Calculated properties

formula & space group & functional & result \\
\hline
BaSrCa2 & P4mm & r2SCAN meta-GGA & number of electrons in occupied 5p states per Ba atom 6.0; DOS-weighted average of E − E$_{F}$ over occupied Ba 5p states -14.63 eV \\
TlH$_{6}$As$_{3}$O$_{11}$ & C2/m & r2SCAN meta-GGA & number of electrons in occupied 6s states per Tl atom 2.0; thallium 6s band centre (filled states only, valence band top at zero) -1.99 eV; number of electrons in occupied 6p states per Tl atom 0.4; thallium 6p band centre (filled states only, valence band top at zero) -2.58 eV; number of electrons in occupied 1s states per H atom 0.3; hydrogen 1s band centre (filled states only, valence band top at zero) -6.69 eV \\
Ba$_{2}$MgB$_{2}$S$_{6}$ & R$\bar{3}$m & r2SCAN meta-GGA & number of electrons in occupied 5p states per Ba atom 6.0; barium 5p band centre (filled states only, valence band top at zero) -12.74 eV; number of electrons in occupied 2p states per B atom 2.3; number of electrons in occupied 3p states per S atom 4.9; sulfur 3p band centre (filled states only, valence band top at zero) -2.64 eV \\
YAg$_{2}$SnS$_{4}$ & I$\bar{4}$m2 & r2SCAN meta-GGA & number of electrons in occupied 3p states per S atom 4.8; DOS-weighted average of E − E$_{F}$ over occupied S 3p states -3.42 eV \\
Ba$_{4}$LaSn$_{3}$O$_{12}$ & Im$\bar{3}$m & r2SCAN meta-GGA & number of electrons in occupied 5p states per Ba atom 5.9; DOS-weighted average of E − E$_{F}$ over occupied Ba 5p states -10.76 eV; number of electrons in occupied 5d states per La atom 1.4; DOS-weighted average of E − E$_{F}$ over occupied La 5d states -2.47 eV; number of electrons in occupied 4f states per La atom 0.3; DOS-weighted average of E − E$_{F}$ over occupied La 4f states -1.39 eV \\
Mg3TiIr4 & P4/mmm & r2SCAN meta-GGA & number of electrons in occupied 3d states per Ti atom 2.8; DOS-weighted average of E − E$_{F}$ over occupied Ti 3d states -2.63 eV; number of electrons in occupied 5d states per Ir atom 8.4; DOS-weighted average of E − E$_{F}$ over occupied Ir 5d states -2.41 eV \\
C$_{6}$H$_{20}$I$_{4}$N$_{2}$O$_{2}$Pb & P2$_{1}$/c & r2SCAN+rVV10 & number of electrons in occupied 6p states per Pb atom 1.6; lead 6p band centre (filled states only, valence band top at zero) -3.26 eV; number of electrons in occupied 2p states per C atom 2.9; carbon 2p band centre (filled states only, valence band top at zero) -5.58 eV; number of electrons in occupied 2p states per O atom 4.7; oxygen 2p band centre (filled states only, valence band top at zero) -4.47 eV \\
K2CaAs2O7 & P21/c & r2SCAN meta-GGA & number of electrons in occupied 3p states per K atom 6.0; potassium 3p band centre (filled states only, valence band top at zero) -11.09 eV; number of electrons in occupied 4s states per As atom 0.5; arsenic 4s band centre (filled states only, valence band top at zero) -7.77 eV; number of electrons in occupied 4p states per As atom 1.2; arsenic 4p band centre (filled states only, valence band top at zero) -4.05 eV \\
AuZnIn$_{2}$ & Amm2 & r2SCAN meta-GGA & number of electrons in occupied 5d states per Au atom 9.6; DOS-weighted average of E − E$_{F}$ over occupied Au 5d states -5.22 eV; number of electrons in occupied 3d states per Zn atom 10; DOS-weighted average of E − E$_{F}$ over occupied Zn 3d states -7.85 eV; number of electrons in occupied 5s states per In atom 1.4; DOS-weighted average of E − E$_{F}$ over occupied In 5s states -5.13 eV \\
Pb$_{2}$NbO$_{2}$(SeO$_{3}$)$_{2}$Br & P2$_{1}$ & r2SCAN meta-GGA & number of electrons in occupied 4p states per Se atom 2.1; selenium 4p band centre (filled states only, valence band top at zero) -5.03 eV; number of electrons in occupied 4p states per Br atom 5.4; bromine 4p band centre (filled states only, valence band top at zero) -1.26 eV; number of electrons in occupied 2p states per O atom 4.8; oxygen 2p band centre (filled states only, valence band top at zero) -2.88 eV \\
Nd(HSeO$_{3}$)(SeO$_{3}$)·2H$_{2}$O & P2$_{1}$2$_{1}$2$_{1}$ & r2SCAN+rVV10 & number of electrons in occupied 2p states per O atom 4.9; oxygen 2p band centre (filled states only, valence band top at zero) -2.56 eV \\
Ca(NH$_{2}$SO$_{3}$)$_{2}$·4H$_{2}$O & C2/c & r2SCAN+rVV10 & number of electrons in occupied 2p states per N atom 4.3; nitrogen 2p band centre (filled states only, valence band top at zero) -4.23 eV; number of electrons in occupied 1s states per H atom 0.4; hydrogen 1s band centre (filled states only, valence band top at zero) -7.15 eV; number of electrons in occupied 3p states per S atom 1.3; sulfur 3p band centre (filled states only, valence band top at zero) -6.64 eV \\